The reaction AsH3(g) + CH3* → AsH2* + CH4(g) (exchange with a surface group; the molecule's H atom bonds to the surface group's C atom, and the rest of the molecule stays on the surface) at a surface Ga atom on otherwise clean GaP(001)-2×4 with mixed dimers (a neighbouring P bears H, 2.36 nm² cell) was studied in transition-state theory on RPBE//r2SCAN+rVV10 (remark: not checked against measurements; the barrier may be largely the molecule's release from another site), where its log10 of the rate of crossing the barrier in s⁻¹ (from the gas at 1 Torr, per free site, 400 °C) equals -11.7, its log10 of the rate of crossing the barrier in s⁻¹ (from the gas at 1 Torr, per free site, 550 °C) equals -9.2 and its log10 of the rate of crossing the barrier in s⁻¹ (from the gas at 1 Torr, per free site, 700 °C) equals -7.4.
Within transition-state theory on HSE06//r2SCAN+rVV10 with r2SCAN+rVV10's prefactor, an isolated P adatom on single-layer MoTe<sub>2</sub> (remark: the same calculation in r2SCAN+rVV10 missed its lab check on barriers) is found to have a rate per path of hopping in the easiest direction (25 °C) of 2.7e+07 s⁻¹, a rate per path of hopping in the easiest direction (100 °C) of 2.1e+08 s⁻¹, a rate per path of hopping in the easiest direction (250 °C) of 2.3e+09 s⁻¹ and a rate per path of hopping in the easiest direction (400 °C) of 8.6e+09 s⁻¹.
Within r²SCAN, an ordered alloy with silicon at a site fraction x = 1/8 on the gallium sublattice of GaN in P6<sub>3</sub>mc, no. 186 (wurtzite phase, neutral Ga<sub>7</sub>SiN<sub>8</sub> cell with P3m1 symmetry, under uniaxial tensile stress in the [0001] direction) is found to have a strain energy (at 1% tensile strain) of 1.0 meV/atom, a strain energy (at 2.5% tensile strain) of 6.4 meV/atom, a strain energy (at 5% tensile strain) of 25.3 meV/atom, a strain energy (at 7.5% tensile strain) of 54.6 meV/atom, a strain energy (at 10% tensile strain) of 91.6 meV/atom and a strain energy (at 11.9% tensile strain) of 121.9 meV/atom.
an extra Co atom in amorphous LaAlO3 (charge +2, Fermi level at mid-gap, mean over cells' lowest sites) was studied in r²SCAN (remark: not checked against measurements; a learned potential made the glass), where its solution energy (against bulk Co) equals 0.92 eV and its solution energy (against a free Co atom) equals -3.71 eV.
Within r2SCAN+rVV10, the etch step (*O)3SiF + H(g) → (*O)2SiF• + *OH (H• breaking the Si-O back bond, from the O side) on α-cristobalite SiO2(101) with 4.9 F per nm² (1.63 nm² cell) (remark: not checked against measurements) is found to have an adsorption energy before reaction (negative if bound) of -0.08 eV, a reaction energy (from the separated reactants to the product) of 0.97 eV and a reaction energy (from the separated reactants to the product, at the best site found) of 0.70 eV.
An O atom (bonded to 1 Ga and 3 Zn; 3.61 Å from the defect) at an O vacancy holding one H (charge +1; as H on metal; the missing O was bonded to 1 Ga and 3 Zn; nearest metals Zn at 2.0 Å, Zn at 2.0 Å, Ga at 2.1 Å, Zn at 2.1 Å and Ga at 3.2 Å) in amorphous gallium-zinc oxide (1:1 Ga:Zn) was studied in r²SCAN (remark: such values missed their lab check; a learned potential made the glass; the sign means little, as η is near 1), where its quadrupole coupling C_Q of ¹⁷O equals -2.85 MHz and its field-gradient asymmetry η equals 0.93.
The etch step H2O2(g) → H2O (near the surface, with no covalent bond to it) + O (on the site's own Si and its neighbour H), with the surface's Si-H parted (the first reaction of H2O2 near the Si-Si back bond of (*Si)(*SiH)2SiH) on hydrogen-terminated silicon (110) with one Si-H bond per top-layer atom (lateral cell size: 1.25 nm²) was studied in HSE06-D3(BJ)//r2SCAN+rVV10 (remark: r2SCAN+rVV10 missed its lab check on barriers; another bond may react more easily), where its activation barrier (from the adsorbed state) equals 1.21 eV, its transition-state energy (relative to the separated reactants) equals 1.03 eV, its reverse barrier equals 5.46 eV and its overall barrier (largest rise from any state to a later one) equals 1.21 eV.
the reaction Al(N(CH3)2)* + H* → Al* + HN(CH3)2* on Al/Cu-terminated η2-CuAl(001) (axes b < c < a) was studied in rev-vdW-DF2 (remark: this method missed its lab check; the saddle is only one stage's, and another may be higher; a lower path, on which other bonds change too, may exist; DFT didn't follow the whole path), where its activation barrier from the separately adsorbed reactants equals 1.59 eV.
A Si atom (in ClH2Si; bonded to 2 H and Cl, and to O of the surface) of reacted SiH2Cl2 (split into ClH3OSi (with OH from the slab, with no bond to the surface) and Cl (on Al)) on α-Al<sub>2</sub>O<sub>3</sub>(0001) after hydroxylation, with 5.1 OH/nm² in terminal and 5.1 OH/nm² in bridging positions (coverage = 0.73/nm2) was studied in r2SCAN ΔSCF on r2SCAN+rVV10 geometries (remark: not checked against measurements; other products may be lower), where its core-level Si 2p3/2 binding-energy shift (relative to Si bonded to 2 H and 2 Cl in gaseous SiH2Cl2) equals -1.40 eV, its initial-state part of the Si 2p3/2 shift (relative to Si bonded to 2 H and 2 Cl in gaseous SiH2Cl2) equals -0.65 eV and its final-state (screening) part of the Si 2p3/2 shift (relative to Si bonded to 2 H and 2 Cl in gaseous SiH2Cl2) equals -0.75 eV.
Within r²SCAN, B on C's site next to Cl on C's site in 4H-SiC in P63mc (4H polytype, charge 0, on the C site with 4 Si at 1.88 to 1.90 Å and the C site with 4 Si at 1.89 Å) (remark: such values missed their lab check) is found to have an initial-state C 1s binding-energy shift from the perfect crystal (one atom 3.5 Å from the defect's centre) of 0.47 eV, an initial-state C 1s binding-energy shift from the perfect crystal (one atom 3.9 Å from the defect's centre) of 0.46 eV, an initial-state C 1s binding-energy shift from the perfect crystal (mean over 2 atoms 4.1 Å from the defect's centre, the lower in value of 2 sorts there) of -0.11 eV, an initial-state C 1s binding-energy shift from the perfect crystal (one atom 4.1 Å from the defect's centre, the higher in value of 2 sorts there) of 0.47 eV, an initial-state C 1s binding-energy shift from the perfect crystal (one atom 4.5 Å from the defect's centre, the lower in value of 2 sorts there) of 0.03 eV and an initial-state C 1s binding-energy shift from the perfect crystal (one atom 4.5 Å from the defect's centre, the higher in value of 2 sorts there) of 0.42 eV.
gaseous WCl5(thf) (name: pentachloro(tetrahydrofuran)tungsten) was studied in binary-encounter-Bethe (BEB) theory on Hartree-Fock orbitals with an ωB97M-V threshold (remark: not checked against measurements; its ionization threshold is unsure), where its electron-impact ionization rate coefficient (Maxwellian electrons, kT = 2 eV) equals 4.9e-16 m³/s, its electron-impact ionization rate coefficient (Maxwellian electrons, kT = 3 eV) equals 4.5e-15 m³/s, its electron-impact ionization rate coefficient (Maxwellian electrons, kT = 5 eV) equals 3.3e-14 m³/s and its electron-impact ionization rate coefficient (Maxwellian electrons, kT = 10 eV) equals 1.9e-13 m³/s.
3C-SiC (F-43m) with B on 1.56% of the Si sites (7.6×10²⁰ cm⁻³) (periodic array of neutral dopants, at the undoped r2SCAN lattice, no spin-orbit coupling) was studied in TASK on r2SCAN geometries (remark: not checked against measurements), where its Fermi level below the valence band edge equals 0.104 eV and its Fermi level below the conduction band edge equals 2.057 eV.